Calculated properties

orthorhombic Ce3AuS6 (cerium gold sulfide) in Cmc2_1, orthorhombic
functional: r²SCAN
heat of formation: -1.81 eV/atom

LaNi3Si in P4mm
functional: r²SCAN
heat of formation: -0.50 eV/atom

cubic intermetallic Li2PdAl in F-43m, cubic
functional: r²SCAN
heat of formation: -0.51 eV/atom

rhombohedral Li3PrSe3 (lithium praseodymium selenide) in R-3, rhombohedral
functional: r²SCAN
heat of formation: -1.69 eV/atom

rhombohedral Pa2O4Te in R-3m, rhombohedral
functional: r²SCAN
heat of formation: -3.30 eV/atom

monoclinic Sr4AsCl5 in C2/m, monoclinic
functional: r2SCAN+rVV10
heat of formation: -2.52 eV/atom

CaIrO3 in R-3
functional: r²SCAN
heat of formation: -1.79 eV/atom

Zr2Ir2Au in P4/mbm
functional: r²SCAN
heat of formation: -0.78 eV/atom

Ca2MnAsO6 in P21/m
functional: r2SCAN+U
heat of formation: -2.45 eV/atom

tetragonal intermetallic In4Ga5Sn in P4/nmm, tetragonal
functional: r²SCAN
heat of formation: 0.08 eV/atom

Zn2Ti3O8 in C2/m
functional: r²SCAN
heat of formation: -2.77 eV/atom

cubic Sc2SnSe4 (scandium tin selenide) in Fd-3m, cubic
functional: r2SCAN+rVV10
heat of formation: -1.45 eV/atom